First-principles data

O vacancy–Cl complex near the amorphous Al₂O₃/bixbyite In₂O₃(001) interface, 0.1 Å into the a-Al₂O₃ from interface 1 by r²SCAN (remark: one site in one model; a nearby site is lower; a lower state of another sort isn't counted; a lower structure may be missing; not checked against measurements) → passivation energy (negative if exothermic) referenced to molecular Cl₂, for E_F at mid-gap in bixbyite In₂O₃ 0.10 eV, passivation reaction energy (negative if exothermic) from HCl, releasing 1/2 H2 (Fermi level at mid-gap of bixbyite In2O3) 1.07 eV
V_O with added Cl near the a-SiO₂/a-InGaZnO₄ interface, 0.7 Å into the a-InGaZnO₄ from interface 2 by r²SCAN (remark: one site in one model; a lower structure may be missing; not checked against measurements) → ΔE of the passivation reaction with Cl₂ molecules as reference, E_F = midgap of a-InGaZnO₄ (ΔE < 0 exothermic) -0.28 eV, ΔE_pass for HCl → passivated defect + 1/2 H₂, E_F at midgap of a-InGaZnO₄ (negative = exothermic) 0.69 eV